Simulation summary

Ba<sub>4</sub>OP<sub>2</sub> [I4/mmm] by HSE06 → calculated band gap 1.3 eV
AlCr<sub>3</sub>Mg<sub>2</sub>S<sub>8</sub> [R-3m] by HSE06 → calculated band gap 2.8 eV